Simulation summary

* the aqueous cleavage of the Ta-O bond of TaO(OH)2-OTaO(OH)2 (a cluster model of Ta2O5) by two HF, 3 further explicit waters, etchant at 1 mol/L, its parts already together, a path on which the metal first binds the new group: ωB97M-V/SMD//B3LYP-D4 (remark: this method missed its lab check; the metal has fewer neighbors than in many solids, so may react far more easily than its film; the metal may hold too few waters; ωB97M-V's barriers on metals are below measured ones; forms with a further bridge, which can be much lower, were left out) gas-phase ΔEel part of the activation Gibbs energy at 25 °C 79.0 kJ/mol, implicit-solvent correction to the activation free energy at 25 °C -3.3 kJ/mol, ZPE contribution to ΔG‡ at 25 °C -6.9 kJ/mol, thermal enthalpy contribution to the Gibbs free energy of activation at 25 °C -4.9 kJ/mol, entropic component of the activation free energy (−TΔS, 25 °C) 9.4 kJ/mol
* amorphous Si3N4 with 4.3 NH2 and 4.3 NH per nm², MoOF4 adsorbed on a full inhibitor layer of acetylacetone (enol) (bound by Hacac + NH2* → C5H7O2* + NH3; 3.4 per nm²), less one molecule per cell,, 1.16 nm² cell, gas at 10 Pa: transition-state theory on optB88-vdW//r²SCAN+rVV10 (remark: not checked against measurements; one patch of a glass that a learned potential made; the slab has a lower form; with estimated vibrations) log10(θ) at adsorption-desorption equilibrium for the intact molecule, 400 °C, reactions ignored -4.0